Calculated properties

amorphous gallium-zinc oxide (1:5 Ga:Zn), H atom (neighbours Zn at 1.62 Å (which has 3 O), Zn at 1.66 Å (3 O); nearest O at 2.44 and 2.91 Å) at an O vacancy holding one H (charge -1; as H on metal; the missing O was bonded to 5 Zn; nearest metals Zn at 2.0 Å, Zn at 2.0 Å, Zn at 2.2 Å, Zn at 2.4 Å and Zn at 2.5 Å) by LAK on r2SCAN geometries (remark: such values missed their lab check, which had only other elements; a learned potential made the glass; it may ionize in a larger cell; metals trap two of the electrons, and in HSE06 such forms are almost never as stable as charge +1) → ²H quadrupole coupling constant C_Q 0.079 MHz, EFG asymmetry parameter η 0.36
amorphous phase of In-Ga-Zn-O with 2:3:1 cation stoichiometry, H atom (neighbours In at 1.86 Å (which has 4 O), In at 1.96 Å (5 O); nearest O at 2.39 and 2.57 Å) at interstitial H (charge -1; as H on metal; nearest metals In at 1.9 Å, In at 2.0 Å, Ga at 2.7 Å, In at 3.1 Å and Zn at 3.2 Å) by DFT-r2SCAN (remark: such values missed their lab check, which had only other elements; a learned potential made the glass; usually not the lowest form at this charge; includes a lasting rearrangement of the glass) → ²H quadrupole coupling constant C_Q 0.064 MHz, EFG asymmetry parameter η 0.05
non-crystalline InGaZnO<sub>4</sub>, H atom (neighbours In at 1.71 Å (which has 5 O); nearest O at 2.49 and 2.53 Å) at an O vacancy holding one H (charge -1; as H on metal; the missing O was bonded to 1 In and 2 Ga; nearest metals Ga at 1.7 Å, Ga at 1.8 Å, In at 2.4 Å, Zn at 2.8 Å and Zn at 3.2 Å) by LAK on r2SCAN geometries (remark: such values missed their lab check, which had only other elements; a learned potential made the glass; metals trap two of the electrons, and in HSE06 such forms are almost never as stable as charge +1) → ²H quadrupole coupling constant C_Q 0.065 MHz, EFG asymmetry parameter η 0.14
amorphous indium-gallium oxide (1:5 In:Ga), H atom (neighbours Ga at 1.52 Å (which has 3 O); nearest O at 2.38 and 2.65 Å; H at 2.13 Å) at an O vacancy holding two H (charge 0; as two H on metals; the missing O was bonded to 3 Ga; nearest metals Ga at 1.9 Å, Ga at 1.9 Å, Ga at 2.1 Å, Ga at 3.1 Å and Ga at 3.6 Å) by DFT-r2SCAN (remark: such values missed their lab check, which had only other elements; a learned potential made the glass) → ²H quadrupole coupling constant C_Q 0.088 MHz, EFG asymmetry parameter η 0.10
amorphous gallium-zinc oxide (1:2 Ga:Zn), H atom (neighbours Ga at 1.62 Å (which has 3 O), Zn at 1.97 Å (3 O); nearest O at 2.73 and 2.78 Å) at an O vacancy holding two H (charge 0; as two H on metals; the missing O was bonded to 1 Ga and 3 Zn; nearest metals Ga at 1.8 Å, Zn at 2.1 Å, Zn at 2.2 Å, Zn at 3.1 Å and Zn at 3.2 Å) by HSE06 on r2SCAN geometries (remark: such values missed their lab check, which had only other elements; a learned potential made the glass; includes a lasting rearrangement of the glass) → ²H quadrupole coupling constant C_Q 0.070 MHz, EFG asymmetry parameter η 0.19
amorphous In-Ga oxide (In:Ga = 1:2), H atom (of a hydroxyl; nearest O at 0.970 and 1.94 Å; its O has In at 2.18 Å (which has 5 O), In at 2.21 Å (5 O)) at interstitial H (charge -1; as a hydroxyl; nearest metals Ga at 2.3 Å, In at 2.5 Å, In at 2.5 Å, In at 2.8 Å and Ga at 3.1 Å) by LAK on r2SCAN geometries (remark: such values missed their lab check, which had only other elements; a learned potential made the glass; metals trap two of the electrons, and in HSE06 such forms are almost never as stable as charge +1; includes a lasting rearrangement of the glass) → ²H quadrupole coupling constant C_Q 0.274 MHz, EFG asymmetry parameter η 0.12
amorphous phase of In-Ga-Zn-O with 3:2:1 cation stoichiometry, H atom (of a hydroxyl; nearest O at 0.985 and 1.85 Å; its O has Zn at 2.03 Å (which has 3 O), In at 2.23 Å (6 O)) at interstitial H (charge +1; as a hydroxyl; nearest metals Zn at 2.4 Å, In at 2.6 Å, Zn at 2.8 Å, Ga at 3.2 Å and Ga at 3.4 Å) by DFT-r2SCAN (remark: such values missed their lab check, which had only other elements; a learned potential made the glass) → ²H quadrupole coupling constant C_Q 0.240 MHz, EFG asymmetry parameter η 0.08
amorphous indium-zinc oxide (2:1 In:Zn), H atom (neighbours In at 1.84 Å (which has 4 O), In at 1.85 Å (4 O); nearest O at 2.55 and 2.58 Å) at an O vacancy holding two H (charge 0; as two H on metals; the missing O was bonded to 3 In and 1 Zn; nearest metals In at 2.0 Å, In at 2.1 Å, In at 2.4 Å, Zn at 2.7 Å and In at 3.3 Å) by HSE06 on r2SCAN geometries (remark: such values missed their lab check, which had only other elements; a learned potential made the glass) → ²H quadrupole coupling constant C_Q 0.073 MHz, EFG asymmetry parameter η 0.10
amorphous In-Ga-Zn oxide (In:Ga:Zn = 1:4:1), H atom (of a hydroxyl; nearest O at 0.980 and 1.98 Å; its O has Ga at 1.91 Å (which has 5 O), Ga at 1.95 Å (5 O)) at interstitial H (charge -1; as a hydroxyl; nearest metals Ga at 2.4 Å, Ga at 2.6 Å, Zn at 2.7 Å, Ga at 2.8 Å and In at 3.0 Å) by DFT-r2SCAN (remark: such values missed their lab check, which had only other elements; a learned potential made the glass; it may ionize in a larger cell; metals trap two of the electrons, and in HSE06 such forms are almost never as stable as charge +1) → ²H quadrupole coupling constant C_Q 0.250 MHz, EFG asymmetry parameter η 0.07
amorphous phase of In-Ga-Zn-O with 2:1:1 cation stoichiometry, H atom (neighbours In at 1.75 Å (which has 5 O), In at 2.08 Å (5 O); nearest O at 2.25 and 2.56 Å) at interstitial H (charge -1; as H on metal; nearest metals In at 1.8 Å, In at 2.1 Å, In at 2.8 Å, Ga at 3.1 Å and In at 3.2 Å) by LAK on r2SCAN geometries (remark: such values missed their lab check, which had only other elements; a learned potential made the glass; usually not the lowest form at this charge) → ²H quadrupole coupling constant C_Q 0.067 MHz, EFG asymmetry parameter η 0.24
amorphous In2O3, H atom (of a hydroxyl; nearest O at 0.993 and 1.62 Å; its O has In at 2.23 Å (which has 5 O), In at 2.27 Å (6 O), In at 2.42 Å (6 O)) at interstitial H (charge -1; as a hydroxyl; nearest metals In at 2.6 Å, In at 2.7 Å, In at 2.7 Å, In at 2.8 Å and In at 2.9 Å) by DFT-r2SCAN (remark: such values missed their lab check, which had only other elements; a learned potential made the glass; it may ionize in a larger cell; metals trap two of the electrons, and in HSE06 such forms are almost never as stable as charge +1; includes a lasting rearrangement of the glass) → ²H quadrupole coupling constant C_Q 0.208 MHz, EFG asymmetry parameter η 0.00
amorphous Ga-Zn oxide (Ga:Zn = 2:1), H atom (neighbours Ga at 1.61 Å (which has 3 O), Ga at 1.95 Å (4 O); nearest O at 2.58 and 2.63 Å) at an O vacancy holding one H (charge +1; as H on metal; the missing O was bonded to 3 Ga; nearest metals Ga at 1.7 Å, Ga at 2.1 Å, Ga at 3.0 Å, Ga at 3.0 Å and Zn at 3.1 Å) by LAK on r2SCAN geometries (remark: such values missed their lab check, which had only other elements; a learned potential made the glass) → ²H quadrupole coupling constant C_Q 0.068 MHz, EFG asymmetry parameter η 0.28